First-principles data

- BaIn4F12 (Im-3m): DFT (r2SCAN) interband ε2 (3 eV) 0.01, interband ε2 (5 eV) 0.17
- 1T'-tungsten ditelluride (#11): r2SCAN+rVV10 interband ε2 (3 eV) 11, interband ε2 (5 eV) 13
- Al<sub>2</sub>Nb<sub>5</sub>Sb (#140): DFT (r2SCAN) interband ε2 (3 eV) 16, interband ε2 (5 eV) 9.4
- LaMg<sub>5</sub>P<sub>4</sub> (#164): DFT (r2SCAN) interband ε2 (3 eV) 4.4, interband ε2 (5 eV) 15
- BPdPt (#43): DFT (r2SCAN) interband ε2 (3 eV) 12, interband ε2 (5 eV) 8.4
- AgIr<sub>3</sub>Sb<sub>4</sub>Sr<sub>2</sub> (#115): DFT (r2SCAN) interband ε2 (0.5 eV) 62, interband ε2 (0.75 eV) 44, interband ε2 (1 eV) 27, interband ε2 (1.25 eV) 20, interband ε2 (1.5 eV) 16, interband ε2 (2 eV) 8.1
- cubic Sc2HgTl (Fm-3m, #225): DFT (r2SCAN) interband ε2 (3 eV) 12, interband ε2 (5 eV) 13
- Nb2PdGa3 (P63/mmc): DFT (r2SCAN) interband ε2 (3 eV) 14, interband ε2 (5 eV) 16
- Ca<sub>3</sub>LaZn<sub>8</sub> (#160): DFT (r2SCAN) interband ε2 (3 eV) 5.8, interband ε2 (5 eV) 6.4
- CrSi (P213): DFT (r2SCAN) interband ε2 (0.5 eV) 46, interband ε2 (0.75 eV) 34, interband ε2 (1 eV) 28, interband ε2 (1.25 eV) 23, interband ε2 (1.5 eV) 22, interband ε2 (2 eV) 19
- Sr2MgFeO6 (Fm-3m): r2SCAN+U interband ε2 (0.5 eV) 9.2, interband ε2 (0.75 eV) 2.9, interband ε2 (1 eV) 1.3, interband ε2 (1.25 eV) 0.53, interband ε2 (1.5 eV) 0.29, interband ε2 (2 eV) 1.0
- CoGaPtTi (#216): DFT (r2SCAN) interband ε2 (0.5 eV) 0.02, interband ε2 (0.75 eV) 0.23, interband ε2 (1 eV) 11, interband ε2 (1.25 eV) 27, interband ε2 (1.5 eV) 17, interband ε2 (2 eV) 20
- Ga<sub>2</sub>LaMg<sub>4</sub> (#136): DFT (r2SCAN) interband ε2 (0.5 eV) 64, interband ε2 (0.75 eV) 38, interband ε2 (1 eV) 36, interband ε2 (1.25 eV) 36, interband ε2 (1.5 eV) 36, interband ε2 (2 eV) 22
- ZrP2 (I4/mcm): DFT (r2SCAN) interband ε2 (0.5 eV) 1.1, interband ε2 (0.75 eV) 4.2, interband ε2 (1 eV) 7.6, interband ε2 (1.25 eV) 9.7, interband ε2 (1.5 eV) 10, interband ε2 (2 eV) 9.5
- ZrTaNb14 (Cmmm): DFT (r2SCAN) interband ε2 (0.5 eV) 92, interband ε2 (0.75 eV) 28, interband ε2 (1 eV) 17, interband ε2 (1.25 eV) 15, interband ε2 (1.5 eV) 15, interband ε2 (2 eV) 15
- Ag<sub>3</sub>Ga<sub>4</sub> (#2): DFT (r2SCAN) interband ε2 (0.5 eV) 95, interband ε2 (0.75 eV) 84, interband ε2 (1 eV) 67, interband ε2 (1.25 eV) 52, interband ε2 (1.5 eV) 35, interband ε2 (2 eV) 25
- AuSc<sub>2</sub>Zn (#225): DFT (r2SCAN) interband ε2 (3 eV) 9.7, interband ε2 (5 eV) 7.0
- MoPdPtRh (#99): DFT (r2SCAN) interband ε2 (3 eV) 21, interband ε2 (5 eV) 6.7
- AgAl<sub>2</sub>Ti (#123): DFT (r2SCAN) interband ε2 (3 eV) 18, interband ε2 (5 eV) 7.7
- NiO<sub>4</sub>SrY (#107): r2SCAN+U interband ε2 (3 eV) 1.4, interband ε2 (5 eV) 0.70
- Ag<sub>3</sub>GeO<sub>4</sub> (#218): DFT (r2SCAN) interband ε2 (3 eV) 1.6, interband ε2 (5 eV) 2.4
- GeN<sub>2</sub>SSc<sub>4</sub> (#187): DFT (r2SCAN) interband ε2 (3 eV) 8.6, interband ε2 (5 eV) 6.6
- NiP<sub>2</sub>W (#194): DFT (r2SCAN) interband ε2 (0.5 eV) 29, interband ε2 (0.75 eV) 33, interband ε2 (1 eV) 25, interband ε2 (1.25 eV) 20, interband ε2 (1.5 eV) 17, interband ε2 (2 eV) 17
- CoNiCuGa (F-43m): DFT (r2SCAN) interband ε2 (3 eV) 7.6, interband ε2 (5 eV) 7.5
- Ca<sub>4</sub>Ga<sub>3</sub>Pd (#25): DFT (r2SCAN) interband ε2 (3 eV) 6.5, interband ε2 (5 eV) 4.6
- P<sub>2</sub>Pd<sub>7</sub>Te<sub>2</sub>Zn (#139): DFT (r2SCAN) interband ε2 (3 eV) 9.3, interband ε2 (5 eV) 4.0
- GeLa<sub>2</sub>Pt<sub>4</sub>Zn<sub>3</sub> (#115): DFT (r2SCAN) interband ε2 (0.5 eV) 51, interband ε2 (0.75 eV) 38, interband ε2 (1 eV) 40, interband ε2 (1.25 eV) 27, interband ε2 (1.5 eV) 23, interband ε2 (2 eV) 15
- CN<sub>2</sub>OSc<sub>4</sub> (#139): DFT (r2SCAN) interband ε2 (3 eV) 7.1, interband ε2 (5 eV) 6.7
- CrMo<sub>5</sub>Si<sub>2</sub> (#115): DFT (r2SCAN) interband ε2 (3 eV) 24, interband ε2 (5 eV) 12
- IrIn (C2/m): DFT (r2SCAN) interband ε2 (0.5 eV) 71, interband ε2 (0.75 eV) 44, interband ε2 (1 eV) 35, interband ε2 (1.25 eV) 24, interband ε2 (1.5 eV) 22, interband ε2 (2 eV) 18
- Ag3Bi (P63/mmc): DFT (r2SCAN) interband ε2 (3 eV) 8.9, interband ε2 (5 eV) 4.5
- NbVGaC (P-3m1): DFT (r2SCAN) interband ε2 (3 eV) 19, interband ε2 (5 eV) 15